Simulation summary

substitutional S on Sc sites at the Σ5 (310)[001] STGB in L1₂ Al3Sc, 0.95 solute atoms per nm² | RPBE (remark: not checked against measurements) | segregation energy from the same sort of site in bulk Al3Sc (negative if bound) (most stable site): -1.52 eV